Calculated properties

HSE06 hybrid DFT predicts that SnHfO$_{3}$ [R3m, rhombohedral] has a calculated E$_{g}$ of 3.74 eV.
DFT (PBEsol) gives NiBiSe [Pmn2$_{1}$, orthorhombic] a calculated E$_{g}$ of 0.00 eV.
HSEsol predicts that Al$_{3}$PAs$_{2}$ [I$\bar{4}$m2, tetragonal] has a calculated E$_{g}$ of 2.03 eV.
DFT-LDA gives RuNiAl$_{2}$ [Fm$\bar{3}$m, cubic] a calculated E$_{g}$ of 0.00 eV.
HSE06 hybrid DFT gives In$_{4}$BiSb$_{3}$S$_{12}$ [Pm, monoclinic] a calculated E$_{g}$ of 2.13 eV.
HSE06 hybrid DFT gives Rb$_{3}$Sc$_{3}$Te$_{4}$Se$_{2}$ [C2/m, monoclinic] a calculated E$_{g}$ of 1.81 eV.
optB86b-vdW predicts that Sr$_{3}$CoO$_{6}$ [C2/m, monoclinic] has a calculated E$_{g}$ of 0.00 eV.
HSEsol+SOC gives ZrPtS$_{3}$Te [P3m1, trigonal] a calculated E$_{g}$ of 0.47 eV.
HSE12 gives ReMn2Ga [Fm-3m] a calculated E$_{g}$ of 0.00 eV.
HSE06 hybrid DFT gives Mg2CdO3 [P-3m1] (+0.8% biaxial strain in the (10-10) plane) a calculated E$_{g}$ of 3.37 eV.
r2SCAN meta-GGA gives antiperovskite Mn3AgN (remark: not the ground state) a calculated E$_{g}$ of 0.00 eV.
HSE06 hybrid DFT predicts that ScBiS2 [C2/c] (-2.4% uniaxial strain along [010]) has a calculated E$_{g}$ of 0.00 eV.
HSE06 hybrid DFT predicts that Ti2Se [P63/mmc] (-1.2% biaxial strain in the (0001) plane) has a calculated E$_{g}$ of 0.00 eV.
HSE06 hybrid DFT predicts that NaCrTiS$_{4}$ [Cm, monoclinic] has a calculated E$_{g}$ of 1.12 eV.
HSE06 hybrid DFT predicts that Al$_{3}$As$_{2}$Sb [P3m1, trigonal] (under 2 GPa) has a calculated E$_{g}$ of 1.11 eV.
Measurements on unstrained AgInS2 (chalcopyrite, I-42d) find a band gap of 1.87 eV (300 K). HSE06 hybrid DFT predicts that chalcopyrite silver indium sulfide (uniaxially strained by -1% along [100]) has a calculated E$_{g}$ of 1.52 eV.